{"compound": "thermal ALD of Ir on Ir(111) from IrCl3, then NH3", "system": "doses: 10 Pa for 2 s then 100 Pa for 10 s, with 5 s purges", "method": "a mean-field microkinetic model on RPBE//rev-vdW-DF2 (worse than guessing on published processes)", "remark": "this model missed its lab check; unlimited, CVD-like growth from an endless supply of gas", "net growth per cycle (GPC) of Ir at 200 °C [atoms/nm²]": 0.38, "net growth per cycle (GPC) of Ir at 300 °C [atoms/nm²]": 20, "net growth per cycle (GPC) of Ir at 400 °C [atoms/nm²]": 960}